r2SCAN+rVV10 run on trigonal cesium cadmium tin chloride Cs3Cd2SnCl9 [P-3m1, trigonal] finished: average volume per atom = 30 Å^3/atom
DFT (r2SCAN) run on CaCo2CP [Cmcm] finished: spectral position of the reflectivity minimum = 510 nm, R at the reflectance dip = 47 %
DFT (r2SCAN) run on orthorhombic lithium nickel nitride LiNiN [Pmc21, orthorhombic] finished: Ni–N nearest-neighbor distance = 1.71 Å, Li–N nearest-neighbor distance = 2.08 Å
DFT (r2SCAN) run on LiGaS2 [Pna21] finished: electron occupation of the 4s subshell per gallium atom = 0.9, normalized first moment of the occupied Ga 4s projected density of states about the VBM = -7.05 eV, electron occupation of the 4p subshell per gallium atom = 1.7, electron occupation of the 3p subshell per sulfur atom = 4.8, normalized first moment of the occupied S 3p projected density of states about the VBM = -1.75 eV
r2SCAN shifted to the HSE06 gap run on triclinic As2CaO7Sr [P-1, triclinic] finished: principal refractive index at 589 nm (axis inclined 50° to c) = 1.74, principal refractive index at 589 nm (axis inclined 43° to c) = 1.74, refractive index at 589 nm in a direction 29° from the a axis = 1.75
r2SCAN+rVV10 shifted to the HSE06 gap run on tetragonal AsCaCl3Sr2 [P4/mmm, tetragonal] finished: n(0) = 2.01, ε∞ = 4.05, index of refraction n for 589 nm light = 2.19, Δn(λ → ∞) = 0.038, Δn(589 nm) = 0.082, direct absorption onset at α = 1 μm⁻¹ = 2.40 eV
r2SCAN+rVV10 run on triclinic C32H36N2O4S2 [P-1, triclinic] finished: electron effective mass = 3.40 mₑ
r2SCAN+U run on tetragonal lithium gallium vanadium oxide LiGaV4O8 [I-4, tetragonal] finished: absolute value of eQV_zz/h at the gallium nucleus = 0.856 MHz, highest NQR transition frequency for Ga = 0.459 MHz, principal EFG component Vzz at the V site = -6.89 ×10²¹ V/m², η of the EFG at V = 0.23, absolute value of eQV_zz/h at the vanadium nucleus = 8.67 MHz, highest NQR transition frequency for V = 1.85 MHz